We ran r2SCAN meta-GGA on Mg3 Ni1 Rh2 Sn3 (P-62m) and found that its wavelength (dip in reflectance) is 480 nm and its reflectance (dip in reflectance) is 42 %.
We ran r2SCAN meta-GGA on As1 Zn1 Zr2 (Amm2) and found that its wavelength (dip in reflectance) is 520 nm and its reflectance (dip in reflectance) is 39 %.
We ran r2SCAN meta-GGA on Bi1 Sn1 Zr6 (Pm-3) and found that its wavelength (dip in reflectance) is 480 nm and its reflectance (dip in reflectance) is 43 %.
We ran r2SCAN meta-GGA on C2 Ge1 S3 Y6 (C2/m) and found that its wavelength (dip in reflectance) is 430 nm and its reflectance (dip in reflectance) is 26 %.
We ran r2SCAN meta-GGA on B1 In1 Y3 (Pm-3m) and found that its wavelength (dip in reflectance) is 560 nm and its reflectance (dip in reflectance) is 34 %.
We ran r2SCAN meta-GGA on C1 N1 O2 Y4 (I4/mmm) and found that its wavelength (dip in reflectance) is 750 nm and its reflectance (dip in reflectance) is 22 %.
We ran r²SCAN+rVV10 on Gd2 I2 Sb1 (P-3m1) and found that its wavelength (dip in reflectance) is 500 nm and its reflectance (dip in reflectance) is 16 %.
We ran r2SCAN meta-GGA on Au1 Ba1 Ga2 Ge1 (I4mm) and found that its wavelength (dip in reflectance) is 470 nm and its reflectance (dip in reflectance) is 52 %.
When Ba1 Zn3 (P63/mmc) is calculated with r2SCAN meta-GGA, the wavelength (dip in reflectance) is 620 nm and the reflectance (dip in reflectance) is 49 %.
When Ni1 Sr2 Zn7 (P-4m2) is calculated with r2SCAN meta-GGA, the wavelength (dip in reflectance) is 500 nm and the reflectance (dip in reflectance) is 62 %.
We ran r2SCAN meta-GGA on Al1 Pd9 Ti2 (P4/mmm) and found that its wavelength (dip in reflectance) is 460 nm and its reflectance (dip in reflectance) is 60 %.
When Fe1 Ga3 Ir4 (P4/mmm) is calculated with r2SCAN meta-GGA, the wavelength (dip in reflectance) is 390 nm and the reflectance (dip in reflectance) is 47 %.
When Al1 Fe6 V1 (P4/mmm) is calculated with r2SCAN meta-GGA, the wavelength (dip in reflectance) is 620 nm and the reflectance (dip in reflectance) is 53 %.
We ran r²SCAN+U on Ba2NpRuO6 (Fm-3m) and found that its wavelength (dip in reflectance) is 680 nm and its reflectance (dip in reflectance) is 2 %.
We ran r2SCAN meta-GGA on Au1 Er1 In1 (P-62m) and found that its wavelength (dip in reflectance) is 480 nm and its reflectance (dip in reflectance) is 45 %.
When As1 Sc8 Si3 Te4 (R-3m) is calculated with r2SCAN meta-GGA, the wavelength (dip in reflectance) is 520 nm and the reflectance (dip in reflectance) is 37 %.
When Ge5 La3 (Cmcm) is calculated with r2SCAN meta-GGA, the wavelength (dip in reflectance) is 660 nm and the reflectance (dip in reflectance) is 45 %.
We ran r2SCAN meta-GGA on HfTiPdCu (P4mm) and found that its wavelength (dip in reflectance) is 650 nm and its reflectance (dip in reflectance) is 50 %.
We ran r2SCAN meta-GGA on Mg4 N8 Ta3 Zr1 (R-3m) and found that its wavelength (dip in reflectance) is 580 nm and its reflectance (dip in reflectance) is 6 %.
When La2Zn2Si3 (Cmcm) is calculated with r2SCAN meta-GGA, the wavelength (dip in reflectance) is 440 nm and the reflectance (dip in reflectance) is 48 %.
When Ag1 Ru3 Sc4 (R-3m) is calculated with r2SCAN meta-GGA, the wavelength (dip in reflectance) is 410 nm and the reflectance (dip in reflectance) is 38 %.
When Ag1 Si1 Sr2 (P21/m) is calculated with r2SCAN meta-GGA, the wavelength (dip in reflectance) is 490 nm and the reflectance (dip in reflectance) is 38 %.
We ran r2SCAN meta-GGA on Ga1 Pt2 Ta1 (P63/mmc) and found that its wavelength (dip in reflectance) is 680 nm and its reflectance (dip in reflectance) is 39 %.
When Ag2 Pd1 Sc3 (P4/mmm) is calculated with r2SCAN meta-GGA, the wavelength (dip in reflectance) is 490 nm and the reflectance (dip in reflectance) is 29 %.